Crystal, Symmetry, System, Functional, Remark, Highest zone-center phonon frequency [cm-1]
Cu4Sn2Te5S, Cm, -, MACE-MPA-0 (machine-learned potential), without LO-TO splitting, 244
Ga3Te4, "C2/m, no. 12", -, PET-OMat-S (machine-learned potential), without LO-TO splitting, 214
CsHfCl3, P63/mmc, -, MACE-MPA-0 (machine-learned potential), without LO-TO splitting, 235
CsMg4PAs2, P4/mmm, -, HSE06, without LO-TO splitting, 325
GaCu6La2, "P-3m1, no. 164", -, PET-MAD-S 1.6 (machine-learned potential), without LO-TO splitting, 184
LiSc2NbO6, R3, -, MACE-MPA-0 (machine-learned potential), without LO-TO splitting, 705
hexagonal close-packed elemental ruthenium, -, under biaxial strain of -0.8% in the (0001) plane, GFN1-xTB (tight binding), without LO-TO splitting, 196
In3BAs2Sb2, "Pmm2, no. 25", -, PET-MAD-S 1.6 (machine-learned potential), without LO-TO splitting, 485
Ag12Al5In, P-62m, -, MACE-MPA-0 (machine-learned potential), without LO-TO splitting, 242
Sr2Cu3GaSn4, P-4m2, -, PET-MAD-S 1.6 (machine-learned potential), without LO-TO splitting, 204
PdPtCoCu, "Pmmm, no. 47", -, PET-OMat-S (machine-learned potential), without LO-TO splitting, 220
orthorhombic BiNiO3, Pnma, -, PET-OMat-S (machine-learned potential), without LO-TO splitting, 500
CSe2 (carbon diselenide), "Pa-3, no. 205", -, r2SCAN+rVV10, without LO-TO splitting, 1311
ZnCa2O3, "P-3m1, no. 164", -, SevenNet-0+D3(BJ) (machine-learned potential), without LO-TO splitting, 508
VZr6Sb2, "P-62m, no. 189", -, PBEsol, without LO-TO splitting, 250
Sr2Bi2O2S3, C2/m, -, MACE-MPA-0 (machine-learned potential), without LO-TO splitting, 576
MnBaSb2, "P4/nmm, no. 129", -, PET-OMat-S (machine-learned potential), without LO-TO splitting, 200
NiFe5Mn2, "P4mm, no. 99", -, MACE-MPA-0 (machine-learned potential), without LO-TO splitting, 229
B2Al4P3Sb3, P-4m2, -, PET-MAD-S 1.6+D3(BJ) (machine-learned potential), without LO-TO splitting, 585
C4H4N8, P21/c, -, PET-MAD-S 1.6+D3(BJ) (machine-learned potential), without LO-TO splitting, 3320
B4P3Bi, "Amm2, no. 38", -, SevenNet-l3i5 (machine-learned potential), without LO-TO splitting, 831
Ga3B3As4Sb2, "P3m1, no. 156", -, MACE-MPA-0 (machine-learned potential), without LO-TO splitting, 459
Ni3PdPt, "Imm2, no. 44", -, EAM (force field), without LO-TO splitting, 273
InAl5Ag9, "R3, no. 146", -, PET-OMAD-S (machine-learned potential), without LO-TO splitting, 298